DFT results

1. (100) Y2HfGa2 surface (space group P4/mbm), 10.9 Å thick: r2SCAN meta-GGA mean nearest-neighbor separation 2.789 Å, slab thickness between the outermost nuclei 9.573 Å, closest atom–atom distance 2.595 Å